DFT results

[HSE06] Hf2MnPt9 [P4/mmm, tetragonal]: average volume per atom = 15.7 Å3/atom
[r2SCAN] NiS6V3 [R-3, rhombohedral]: lattice constant a = 5.924 Å, lattice parameter c = 16.77 Å, volumetric mass density = 3.947 g/cm^3, mean NN distance = 2.365 Å